| compound | symmetry | system | theory | remark | result | lab value |
|---|---|---|---|---|---|---|
| orthorhombic-I hafnium(IV) oxide | #61 | - | HSE | - | calculated smallest direct band-gap energy Eg,dir 6.13 eV | HfO2 (phase not stated): smallest direct gap = 5.9 eV |
| Au1 Fe1 S4 Sr2 | #26 | - | r²SCAN | - | calculated smallest direct band-gap energy Eg,dir 1.24 eV | - |
| B2 O5 Si1 | #55 | - | HSE | - | calculated smallest direct band-gap energy Eg,dir 8.38 eV | - |
| Na1 O5 P1 Tc1 | #150 | - | HSE | - | calculated smallest direct band-gap energy Eg,dir 3.05 eV; crystallographic density Dx 3.67 g/cm^3; decomposition energy ΔEd (compound minus competing phases) 78 meV per atom | - |
| Ge1 O7 Ta2 | #8 | - | r2SCAN+rVV10 | - | calculated smallest direct band-gap energy Eg,dir 3.13 eV | - |
| Ga4 In2 O9 | #165 | - | r²SCAN | - | calculated smallest direct band-gap energy Eg,dir 2.76 eV | - |
| SnSe2 (stannic selenide) | #72 | ISPIN = 1 | r2SCAN+rVV10 | - | calculated smallest direct band-gap energy Eg,dir 1.78 eV | SnSe2 (CdI2 type, P-3m1): smallest direct gap = 1.97 eV (single crystal, 77 K, allowed direct transitions, optical absorption edge) |
| Ir1 Nd2 O6 Zn1 | #14 | - | HSE | 4f levels left out | calculated smallest direct band-gap energy Eg,dir 1.51 eV | - |